transition-state theory on HSE06-D3(BJ)//r2SCAN+rVV10 run on α-cristobalite SiO2(101) with 4.9 OCH3 per 100 Å², etch step (*O)3Si(OCH3) + HF(g) → (*O)3SiF + CH3OH(g) (HF replacing OCH3), supercell cross-section 1.63 nm² (remark: r2SCAN+rVV10 missed its lab check on barriers) finished: log10(r/s⁻¹) for barrier crossing per vacant site from the gas at 1 Torr and 25 °C = -12.1, log10(r/s⁻¹) for barrier crossing per vacant site from the gas at 1 Torr and 250 °C = -6.0, log10(r/s⁻¹) for barrier crossing per vacant site from the gas at 1 Torr and 600 °C = -2.8, log₁₀ of the surface reaction rate constant k (s⁻¹) from the adsorbed state at 25 °C = -8.8, log₁₀ of the surface reaction rate constant k (s⁻¹) from the adsorbed state at 250 °C = 0.1, log₁₀ of the surface reaction rate constant k (s⁻¹) from the adsorbed state at 600 °C = 4.8
HSE06 run on monoclinic hafnium dioxide [No. 14], In–In defect pair (InHf–InHf), charge -1, spin 1/2, about C1 symmetry, nucleus: In with 7 O at 2.11 to 2.31 Å, part of the defect, 2.19 Å from the atom with the most spin, mean of 2 alike (remark: this charge is never the stable one) finished: e²Qq/h of ¹¹⁵In = 104 MHz, EFG asymmetry parameter η = 0.46, Voronoi spin population of the atom = -0.004 electrons, integrated s spin density inside the atomic PAW sphere = -0.003 electrons, p-orbital spin population in the atom's PAW sphere = -0.004 electrons